DFT results

With r2SCAN+rVV10, we obtain for (Ca, Zr) co-doped layered hexagonal AlN with 8.33% Ca and 8.33% Zr on the cation sites, layers held flat (film constrained in plane to the (0001) net of the wurtzite phase, equibiaxial strain -2%, alloy modeled by one Al40Ca4Zr4N48 SQS) (remark: not checked against measurements) a ΔE vs. wurtzite film of 507.7 meV per formula unit.
With PBEsol ΔSCF on r2SCAN+rVV10 geometries, we obtain for a surface Ga atom (bonded to 3 O, and to N of the adsorbate; level with the adsorbate-free surface's top heavy atom) beside the adsorbed product of the step NH3 → NH2* + H* (NH3 dissociates at a bond to H) on bare (010)-oriented β-Ga2O3 surface (adsorbed at a surface density of 0.73 × 10¹⁴ per cm²) (remark: its lab check passed, but had no case like this; the surface is metastable, as it has a lower form; its calibration, in a metal, may not carry over; the product may have lower forms) a Ga 2p3/2 BE (vs. E_vac of the adsorbate-free surface, one-point calibration to experiment) of 1122.88 eV.
Calculations on an O atom (bonded to 4 In at 2.13 to 2.42 Å) in In-Zn-O in the amorphous phase (In:Zn at. ratio 2:1) (quenched structure 8, no defects) with HSE06 on r2SCAN geometries (remark: such values missed their lab check; a learned potential made the glass) yield a ¹⁷O quadrupolar coupling constant C_Q of 2.00 MHz.
With DD-PBE0 on HSE06 geometries, we obtain for Mn_{Al} in AlN (charge +1, spin 3/2, about Cs symmetry, nucleus: Mn with 4 N at 1.87 to 1.90 Å, part of the defect and with the most spin) (remark: transition-metal guests' couplings missed their lab check; the orbital term is left out, and may be large) an A_iso(⁵⁵Mn) of -90.8 MHz and an A_aniso(⁵⁵Mn) (A∥ = A_iso + 2A_aniso) of -25.8 MHz.